crystal  space group  system  method  result
Mo3 S4 Ta1 Te4  Pm  bismuth substituting for tellurium (site 3 of 4), 1 out of 8  rVV10  average DOS within approximately ±0.4 eV of the Fermi level 0.320 states/eV per atom
Ge2 Pd6 Sc1  P-62m  -  DFT (LDA)  average DOS within approximately ±0.4 eV of the Fermi level 0.342 states/eV per atom
Ni1 Ru2 Sc3  P4/mmm  neutral hydrogen at an interstitial site, supercell size: 24 atoms  DFT-PBEsol  average DOS within approximately ±0.4 eV of the Fermi level 0.454 states/eV per atom
Heusler Co2MnGa  Fm-3m  chromium substituting for manganese, 1 out of 8  DFT-PBEsol  average DOS within approximately ±0.4 eV of the Fermi level 0.748 states/eV per atom; spin polarisation near the Fermi level 62.16 %; net spin magnetisation per cell 31.5 μ_B; maximum local spin moment 2.608 μ_B
Fe6 P4 Zr1  P-6m2  -  r2SCAN-L  average DOS within approximately ±0.4 eV of the Fermi level 0.667 states/eV per atom
TiNb3C3  R3m  neutral Ti vacancy, 28-atom cell  r2SCAN+SOC  average DOS within approximately ±0.4 eV of the Fermi level 0.463 states/eV per atom
Ti2InN MAX phase  -  antimony substituting for titanium, 1 out of 16  AM05  average DOS within approximately ±0.4 eV of the Fermi level 0.563 states/eV per atom
Ag4 Co4 Cu3 Ru1  Cm  -  DFT-HSE06  average DOS within approximately ±0.4 eV of the Fermi level 0.301 states/eV per atom; spin polarisation near the Fermi level -21.14 %; maximum local spin moment 2.222 μ_B